DFT results

amorphous phase of Al3O3N, reaction Al-O + H2 → Al-H + H-O of one molecule with one Al-O bond, at one 1.79 Å bond picked as typical, with the attacked Al bonded to 2 O and 2 N, and the leaving O to 3 Al at angles of 119° and 139° to the bond, at the transition state by r2SCAN+rVV10 (remark: a learned potential made the glass; other bonds change too; the attacked bond doesn't fully break) → separation between the Al under attack and the departing O 2.04 angstrom, separation between the Al under attack and the incoming molecule's attacking H 2.01 angstrom, distance between the molecule's attacking and transferred hydrogen atoms 1.61 angstrom, distance between the leaving O and the transferred H 0.99 angstrom
amorphous phase of HfAl2O5, reaction Al-O + HCl → Al-Cl + H-O of one molecule with one Al-O bond, at one 1.85 Å bond picked as typical, with the attacked Al bonded to 4 O, and the leaving O to 3 Al at angles of 119° and 121° to the bond, in the product by r2SCAN+rVV10 (remark: a learned potential made the glass; other bonds change too; the molecule falls apart with no barrier) → separation between the Al under attack and the departing O 3.42 angstrom, distance from the molecule-derived Cl to the attacked Al site 2.29 angstrom, Cl(molecule)–H(transferred) distance 1.96 angstrom, distance between the leaving O and the transferred H 0.98 angstrom